DFT results

r²SCAN gives Al₃NiW₂ [#166] a cell length a of 4.991 Å, a lattice parameter c of 11.36 Å, a D_calc of 10.32 g/cm³, an avg. NN distance rNN of 2.499 Å and an average distance d_avg from W to the 16 nearest atoms of 2.890 Å.
r²SCAN predicts that Mg₃GeO [#221] has a cell length a of 4.199 Å, a D_calc of 3.623 g/cm³ and an avg. NN distance rNN of 2.273 Å.
r²SCAN predicts that Be4CdTe5 [I-4m2] has a cell length a of 4.096 Å, a lattice parameter c of 29.72 Å, a D_calc of 5.237 g/cm³ and an avg. NN distance rNN of 2.500 Å.
r²SCAN predicts that Cd4MgS4Se [R3m] has a cell length a of 4.161 Å, a lattice parameter c of 51.02 Å, a D_calc of 4.436 g/cm³, an avg. NN distance rNN of 2.527 Å, a minimum first-shell distance around Cd of 2.538 Å and a distance from Cd to its farthest first-shell neighbor of 2.648 Å.
r²SCAN gives Zn₄BeS₄Te [#160] a cell length a of 3.847 Å, a lattice parameter c of 47.36 Å, a D_calc of 4.320 g/cm³ and an avg. NN distance rNN of 2.294 Å.
r²SCAN predicts that AlGaCu₂S₂Se₂ [#5] has a cell length a of 7.704 Å, a cell length b of 10.79 Å, a lattice parameter c of 5.437 Å, a D_calc of 4.622 g/cm³, an avg. NN distance rNN of 2.316 Å and a conventional unit-cell parameter β of 134.9 °.
Experiment gives unstrained VBiO4 (dreyerite, I41/amd) a density of 6.25 g/cm³ (X-ray). Experiment gives unstrained VBiO4 (zircon, I41/amd) a = 7.3, c = 6.457 Å. r²SCAN gives tetragonal zircon VBiO₄ (+0.8% biaxial strain parallel to (001)) a cell length a of 7.362 Å, a lattice parameter c of 6.410 Å, a D_calc of 6.193 g/cm³, an avg. NN distance rNN of 1.831 Å, a minimum first-shell distance around Bi of 2.410 Å and a distance from Bi to its farthest first-shell neighbor of 2.499 Å.
HSE predicts that Al₄In₂P₃As₃ [#156] has a cell length a of 4.042 Å, a lattice parameter c of 19.85 Å, a D_calc of 3.875 g/cm³, an avg. NN distance rNN of 2.434 Å, a minimum first-shell distance around Al of 2.358 Å and a distance from Al to its farthest first-shell neighbor of 2.470 Å.
As measured, HfO2 (phase not stated) has a density of 10.2 g/cm³. HSE predicts that HfO2 [Pca21] has a cell length a of 5.245 Å, a cell length b of 5.034 Å, a lattice parameter c of 5.061 Å, a D_calc of 10.46 g/cm³ and an avg. NN distance rNN of 2.062 Å.
r2SCAN+D3(BJ) gives Zr₂Hf₃S₆Se₄ [#156] (P = 2 GPa) a cell length a of 3.663 Å, a lattice parameter c of 28.95 Å, a D_calc of 6.054 g/cm³, an avg. NN distance rNN of 2.579 Å, a minimum first-shell distance around Zr of 2.542 Å and a distance from Zr to its farthest first-shell neighbor of 2.671 Å.
r²SCAN predicts that Si₄C₃Ge [#25] (+1% biaxial strain parallel to (001)) has a cell length a of 3.153 Å, a cell length b of 6.817 Å, a lattice parameter c of 4.641 Å, a D_calc of 3.679 g/cm³, an avg. NN distance rNN of 1.967 Å and a minimum first-shell distance around Ge of 2.308 Å.
r²SCAN gives Ga₂PN [#123] (-2.4% biaxial strain parallel to (001)) a cell length a of 3.276 Å, a lattice parameter c of 4.809 Å, a D_calc of 5.933 g/cm³, an avg. NN distance rNN of 2.317 Å, a minimum first-shell distance around P of 2.317 Å and a distance from P to its farthest first-shell neighbor of 2.405 Å.
HSE gives AlGaIn₂Te₄ [#5] a cell length a of 9.582 Å, a cell length b of 10.13 Å, a lattice parameter c of 7.414 Å, a D_calc of 5.051 g/cm³, an avg. NN distance rNN of 2.805 Å and a conventional unit-cell parameter β of 130.2 °.
r²SCAN gives BiCuAg [#216] a cell length a of 6.313 Å, a D_calc of 10.04 g/cm³, an avg. NN distance rNN of 2.734 Å and an average distance d_avg from Bi to the 4 nearest atoms of 2.734 Å.
r2SCAN+D3(BJ) predicts that AlInSe₂Te [#8] has a cell length a of 6.920 Å, a cell length b of 3.859 Å, a lattice parameter c of 9.743 Å, a D_calc of 5.455 g/cm³, an avg. NN distance rNN of 2.603 Å and a conventional unit-cell parameter β of 90.19 °.
r²SCAN predicts that AgAu₃Sc₂ [#99] has a cell length a of 3.544 Å, a lattice parameter c of 8.776 Å, a D_calc of 11.88 g/cm³, an avg. NN distance rNN of 2.860 Å and an average distance d_avg from Ag to the 10 nearest atoms of 2.914 Å.